Calculated properties

| Formula | Symmetry | Theory | Calculated band gap Eg [eV] |
|---|---|---|---|
| GaAtBr | No. 1 | DFT-HSE06 | 2.4 |
| KEuP₃O₉ | No. 188 | DFT-HSE06 | 2.6 |
| C14H10CdN2O5 | P2/c | r2SCAN+rVV10 | 1.9 |
| LaCuTe₂ | No. 14 | DFT-HSE06 | 1.2 |
| NaZnBe2F8 | C2/m | DFT-HSE06 | 0.0 |
| Cs₂Cu₂CrS₄ | No. 132 | DFT-HSE06 | 1.3 |
| Nb4MoMn | P4/mmm | DFT-r2SCAN | 0.0 |
| FrYS2 | R-3m | r2SCAN+rVV10 | 2.4 |
| Mg₂Ni₃Ge | No. 194 | DFT-HSE06 | 0.0 |
| SbH₂Cl₆ | No. 15 | r2SCAN+rVV10 | 0.3 |
| C₂H₂Cl₂Cu₂N₃ | No. 52 | DFT-HSE06 | 1.6 |
| alluaudite-like AgNi₃(HPO₄)₂(PO₄) | - | DFT-HSE06 | 4.7 |
| KVPS₅ | No. 12 | DFT-HSE06 | 1.4 |
| Cs₅Au₄I | No. 123 | DFT-HSE06 | 1.6 |
| Cs₂CdZn₂O₄ | No. 12 | DFT-HSE06 | 2.8 |
| Cr₂AsSe | No. 187 | DFT-r2SCAN | 0.0 |